DFT results

DFT (r2SCAN) gives BiZn4Au3Ba2 [P-4m2, no. 115] a lightness (L*) of 82, an a* (CIELAB colour) of -4, a CIE 1976 b* coordinate of 4 and a chroma (C*ab) of 5. DFT (r2SCAN) gives Ru4ScY3 [P4/mmm, no. 123] a lightness (L*) of 71, an a* (CIELAB colour) of -1, a CIE 1976 b* coordinate of 8 and a chroma (C*ab) of 8.